{"compound": "PtRh3", "space_group": "Cmmm", "method": "HISS", "remark": "doubtful: it includes the strain energy of another functional's geometry", "structural energy difference relative to the I4/mmm form [meV atom⁻¹]": 15.51}
{"compound": "AuBiS2", "space_group": "R-3m", "system": "+0.75% biaxial strain in the (0001) plane", "method": "N12", "remark": "without LO-TO splitting", "highest Γ-point phonon frequency [cm^-1]": 387}